First-principles data

Cu₃VTe₃Se in R3m | r2SCAN | shear elastic modulus: 22 GPa | Young's modulus: 54 GPa
zirconium bismuth hydride (ZrBi₂H) in R3m | r2SCAN, intrinsic part, bands filled at 300 K | r2SCAN spin Hall conductivity with spin polarization parallel to the spin current: 51 ħ/e S/cm | spin Hall conductivity (r2SCAN): 6 ħ/e S/cm
CuMn₂(PO₄)₂ in P1̄ | r2SCAN+U | bulk modulus K: 88 GPa
trititanium pentoxide (Ti₃O₅) in C2/m, (0 0 1)-oriented surface | r2SCAN | work function Φ: 4.5 eV
LiCu2Ge in Fm-3m | r2SCAN | mass density: 6.91 g/cm³ | signed distance to the hull of all other phases (positive above): 16 meV/atom | cohesive energy: 3.48 eV atom⁻¹ | density of states at the Fermi level: 0.23 per eV per atom
RaSrTi2O6 in I4mm | HSE06 | theoretical E_gap: 3.4 eV
Ti₄CO in I4̄m2, spin-orbit: if heavy | r2SCAN | r2SCAN resistivity of a square wire of width 8 nm at 300 K, including any spin-orbit correction: 76.5 μΩ cm
Li2TeCl6 in P-31m | r2SCAN+rVV10, without spin-orbit coupling, over all directions | average electron effective mass: 1.62 m_0
β-NaFeO2-type magnesium silicon nitride | strained cells' stresses (r2SCAN) | longitudinal elastic constant supplied to AMSET: 342 GPa
rubidium samarium copper sulfide (RbSm₂CuS₄) in Cmcm, wavelength: 225 | HSE06 with independent particles, at long wavelengths | zero-frequency refractive index n(0) from HSE06 bands in the IPA: 2.32 | zero-frequency IPA birefringence from the HSE06 band structure: 0.101
silver cadmium aluminum telluride (AgCdAlTe₃) in Cm | r2SCAN | mass density: 5.41 g/cm³ | signed distance to the hull of all other phases (positive above): 19 meV/atom | cohesive energy: 2.85 eV atom⁻¹
InAsTe3 in C2/m | HSE06 | theoretical E_gap: 0.3 eV
RhGa5 in I4/mcm | r2SCAN | average volume per atom: 17 Å³/atom
hafnium digermanide (HfGe₂) in Cmcm | linear response in r2SCAN | λe-ph: 0.34
intermetallic MoRu₂ in C2/m | r2SCAN | mass density: 11.62 g/cm³ | signed distance to the hull of all other phases (positive above): 53 meV/atom | cohesive energy: 6.07 eV atom⁻¹ | density of states at the Fermi level: 0.75 per eV per atom
Ca2Pt2Cu in Immm | r2SCAN | average volume per atom: 20 Å³/atom
intermetallic IrGa₄Al in I4/mcm | Eliashberg theory (on r2SCAN's linear response, with PBEsol's spin-orbit correction) | intrinsic coherence length ξ0 (r²SCAN, SOC-corrected where applicable): 29 nm | λ × mean-squared phonon energy: 239 meV² | logarithmic average phonon frequency ω_log in r2SCAN, including any spin-orbit correction: 12.6 meV
MgGa2SiN4 in I-42m | HSE06 | average volume per atom: 11 Å³/atom
hafnium zirconium sulfide (HfZr₃S₆) in C2/m | r2SCAN | average volume per atom: 20 Å³/atom
ZrNiAl-type LaPtSn | PBEsol | shear elastic modulus: 49 GPa | Young's modulus: 128 GPa
GaSb₃Se₆ in P2₁/m | r2SCAN+rVV10 | formation energy per atom: -0.4 eV atom⁻¹
magnesium zinc sulfide (MgZn₄S₅) in I4̄, temperature: 600, bands: hse06, carriers: electrons, doping: 19 | AMSET without the carriers' screening of phonons (r2SCAN's bands fitted to HSE06's, with spin-orbit coupling) | S (AMSET, ne = 10¹⁹ cm⁻³, T = 600 K): -197 uV/K | maximum n-type power factor at 600 K (AMSET): 3.5 μW/(cm K²) | peak n-type thermoelectric power factor S²σ at 600 K along the most favorable axis, from AMSET: 3.5 μW/(cm K²) | n-type power factor anisotropy at 600 K (AMSET, best-axis peak over worst-axis value at the same doping): 1.0 | peak n-type ZT at 600 K with an assumed lattice thermal conductivity: 0.18
Ag2CO3 in P21/m, (100) surface | r2SCAN+rVV10 | surface energy per unit area: 0.5 J m-2
intermetallic Ba₂Pt in R3̄m | anisotropic Eliashberg theory in r2SCAN | anisotropic Eliashberg Tc (r2SCAN): 0.0 K